{"compound": "cubic AgS2", "space_group": "Pa-3", "method": "r²SCAN+rVV10", "heat of formation [eV per atom]": -0.09}
{"compound": "Ba2Ta2O7", "space_group": "Cmcm", "method": "HSE06", "heat of formation [eV per atom]": -3.12}
{"compound": "beta-cobalt pyroarsenate", "method": "r2SCAN", "heat of formation [eV per atom]": -1.28}
{"compound": "CaAu5", "space_group": "F-43m", "method": "r2SCAN", "heat of formation [eV per atom]": -0.44}
{"compound": "cubic HfTi3C4", "space_group": "Pm-3m", "method": "PBEsol", "heat of formation [eV per atom]": -0.88}
{"compound": "Al35SbAs36", "space_group": "P-3m1", "method": "r2SCAN", "heat of formation [eV per atom]": -0.29}
{"compound": "orthorhombic CeTmRu", "space_group": "Pnma", "method": "r2SCAN", "heat of formation [eV per atom]": -0.47}
{"compound": "tetragonal Cu3InTe4", "space_group": "P-4m2", "method": "r²SCAN+rVV10", "heat of formation [eV per atom]": -0.17}
{"compound": "Ba5Nb2O10", "space_group": "Cmc21", "method": "HSE06", "heat of formation [eV per atom]": -2.91}
{"compound": "trigonal Ca4Ta2O9", "space_group": "P-3c1", "method": "r2SCAN", "heat of formation [eV per atom]": -3.33}
{"compound": "monoclinic HfZr2O", "space_group": "C2/c", "method": "LDA", "heat of formation [eV per atom]": -1.58}
{"compound": "D019 Mn3Ga", "space_group": "P63/mmc", "method": "r2SCAN", "heat of formation [eV per atom]": -0.15}
{"compound": "MgCdTi2O6", "space_group": "R3", "method": "HSE06", "heat of formation [eV per atom]": -2.73}
{"compound": "rhombohedral CdAlBiTe", "space_group": "R3m", "method": "r²SCAN+rVV10", "heat of formation [eV per atom]": -0.25}
{"compound": "tetragonal Sc5GeS4", "space_group": "I4/m", "method": "r²SCAN+rVV10", "heat of formation [eV per atom]": -1.94}
{"compound": "orthorhombic Ag2CdGeS4", "space_group": "Pna21", "method": "HSE06", "heat of formation [eV per atom]": -0.46}
{"compound": "Si2N3H", "space_group": "Cmc21", "method": "r²SCAN+rVV10", "heat of formation [eV per atom]": -1.14}
{"compound": "orthorhombic CaGe", "space_group": "Cmcm", "method": "r2SCAN", "heat of formation [eV per atom]": -0.76}
{"compound": "triclinic Pt3VC32S16F48", "space_group": "P-1", "method": "r²SCAN+D4", "heat of formation [eV per atom]": -1.10}
{"compound": "Mg3Rh2Hg", "space_group": "C2/m", "method": "r2SCAN", "heat of formation [eV per atom]": -0.41}
{"compound": "orthorhombic CaMgZn", "space_group": "Amm2", "method": "r2SCAN", "heat of formation [eV per atom]": -0.19}
{"compound": "Heusler Pd2ZrAl", "method": "r2SCAN", "heat of formation [eV per atom]": -0.83}
{"compound": "Zr2Ni3Ga5", "space_group": "Cmc21", "method": "r2SCAN", "heat of formation [eV per atom]": -0.58}
{"compound": "orthorhombic barium tetratitanate", "space_group": "Pmmn", "method": "r2SCAN", "heat of formation [eV per atom]": -3.39}